Calculated properties

Within HSE06 with spin–orbit coupling, In0.125Al0.1875Ga0.6875As0.5625P0.4375/In0.25Al0.75P on In0.25Al0.75P(110) is found to have a conduction band offset (In$_{0.25}$Al$_{0.75}$P relative to In$_{0.125}$Al$_{0.1875}$Ga$_{0.6875}$As$_{0.5625}$P$_{0.4375}$) of -0.364 eV, a valence band offset (In$_{0.125}$Al$_{0.1875}$Ga$_{0.6875}$As$_{0.5625}$P$_{0.4375}$ relative to In$_{0.25}$Al$_{0.75}$P) of 0.674 eV, a calculated E$_g$(In$_{0.125}$Al$_{0.1875}$Ga$_{0.6875}$As$_{0.5625}$P$_{0.4375}$) of 1.90 eV and a calculated E$_g$(In$_{0.25}$Al$_{0.75}$P) of 2.21 eV.

In0.1875Ga0.8125Sb/AlSb on In0.1875Ga0.8125Sb(001) was studied in HSE06 with spin–orbit coupling, where its conduction band offset (AlSb relative to In$_{0.1875}$Ga$_{0.8125}$Sb) equals 0.662 eV, its valence band offset (In$_{0.1875}$Ga$_{0.8125}$Sb relative to AlSb) equals 0.470 eV, its calculated E$_g$(In$_{0.1875}$Ga$_{0.8125}$Sb) equals 0.372 eV and its calculated E$_g$(AlSb) equals 1.50 eV.

Within a dielectric-dependent hybrid with spin–orbit coupling, β-Al1.25Ga0.75O3/β-AlGaO3 on β-Al1.25Ga0.75O3(−201) is found to have a conduction band offset (β-AlGaO$_3$ relative to β-Al$_{1.25}$Ga$_{0.75}$O$_3$) of -0.219 eV, a calculated E$_g$(β-Al$_{1.25}$Ga$_{0.75}$O$_3$) of 6.70 eV and a calculated E$_g$(β-AlGaO$_3$) of 6.39 eV.

Within a dielectric-dependent hybrid with spin–orbit coupling, a β-(In$_{0.25}$Ga$_{0.75}$)$_2$O$_3$/β-Al$_{0.25}$In$_{0.25}$Ga$_{1.5}$O$_3$ heterostructure, pseudomorphic on β-Al$_{0.25}$In$_{0.25}$Ga$_{1.5}$O$_3$(010) is found to have a conduction band offset (β-Al0.25In0.25Ga1.5O3 relative to β-(In0.25Ga0.75)2O3) of 0.462 eV, a calculated E$_g$(β-(In0.25Ga0.75)2O3) of 4.46 eV and a calculated E$_g$(β-Al$_{0.25}$In$_{0.25}$Ga$_{1.5}$O$_3$) of 4.94 eV.